| formula | space group | system | method | remark | surface energy [J/m2] |
|---|---|---|---|---|---|
| YRu2Si2 | I4/mmm | (105) surface plane | r2SCAN+rVV10 | - | 2.09 |
| Dy9S8F11 | C2/m | (11-1) surface | r2SCAN+rVV10 | - | 1.07 |
| VTcTe | F-43m | (211) surface plane | r2SCAN+rVV10 | may be polar | 1.65 |
| ZnSi2PN5 | P2_1 | (30-1) surface plane | r2SCAN | - | 1.59 |
| IrAlSi | Aea2 | (112) surface plane | r2SCAN | may be polar | 1.96 |
| LaPd2Hg3 | P6/mmm | (11-21) surface plane | r2SCAN | perhaps lowered by a distortion | 0.56 |
| Bi2Sb | Imma | (031) surface plane | r2SCAN+rVV10 | - | 0.36 |
| CoAl2 | Fm-3m | (110) surface, no spin | r2SCAN | - | 1.68 |
| TiCl2 | P63/mmc | (0001) surface | r2SCAN+rVV10 | - | 0.14 |
| Ti8NbGa2SbH3 | P4/mmm | (201) surface | r2SCAN | - | 1.80 |
| BeTaN2 | P6_3mc | (10-11) surface plane | r2SCAN | - | 1.64 |
| ZnGa2GeN4 | Pmn2_1 | (100) surface plane | r2SCAN | - | 1.93 |
| Sc2OS | P6_3/mmc | (20-21) surface plane | r2SCAN+rVV10 | - | 1.38 |
| SiSe | P6_3mc | (0001) surface plane | r2SCAN | - | 0.02 |
| FeRu2Al4Si | P4/mmm | (110) surface | r2SCAN | - | 1.71 |
| Lu3HfPt4Sn4 | I-42m | (100) surface plane | r2SCAN | - | 1.44 |
| AgGaAlP5 | I-4 | (100) surface plane | r2SCAN | - | 1.16 |
| CdGaAlSiAs4 | P-42_1m | (103) surface plane | r2SCAN | - | 0.79 |
| Mg4ZnTi15N20 | P4/m | (001) surface plane | r2SCAN | - | 1.34 |
| YBeTaO5 | C2/c | (11-2) surface | r2SCAN | perhaps lowered by a distortion | 0.89 |
| TlGeTe2 | P2_1/c | (110) surface plane | r2SCAN | - | 0.10 |
| Ca3Ni8ScO16 | Pm | (001) surface plane | r2SCAN | - | 1.46 |
| ZnBeTe2 | I-42d | (110) surface plane | r2SCAN+rVV10 | - | 0.50 |
| LaNiSn2 | Cmcm | (131) surface plane, without spin polarization | r2SCAN | - | 0.87 |